{"compound": "Zr₂VSe₆", "system": "2D form", "method": "HSE06 hybrid DFT", "calculated band gap [eV]": 0.0}
{"compound": "In₃AlSbAs₃", "space_group": "P3m1, No. 156", "method": "GGA-PBEsol", "lowest optical phonon at the zone centre (negative if imaginary) [cm⁻¹]": 29.10}